According to r2SCAN+rVV10, a (110)-oriented rock-salt MgO/BeO superlattice (period of 1 + 1 cation layers, stress-free P21 structure, a ≤ b in pseudocubic notation) (remark: this method missed its lab check; the rock-salt cell is probably only metastable) has a soft-mode wavenumber along a of 236 1/cm, a frequency of the b-polarised soft phonon of 330 1/cm, a wavenumber of the soft transverse optical phonon polarised along c of 414 1/cm, a proportion of the ionic dielectric response along a arising from the soft phonon of 0.13, a ratio of the soft-mode dielectric strength to the ionic permittivity along b of 0.13 and a soft-mode fraction of the ionic dielectric constant along c of 0.54.